V_O–2H complex near the interface of a-HfO2 on a-SiO2, d_int = 5.5 Å (in a-SiO2, from interface #1)
functional: HSE06 hybrid DFT
remark: one site in one model; shallow levels aren't counted; the passivant doesn't stay bonded at the defect; its depth differs with its charge
stable charge state at the a-HfO2 VBM: 4 e
equilibrium charge state at EF = EC in a-HfO2: 0.00 e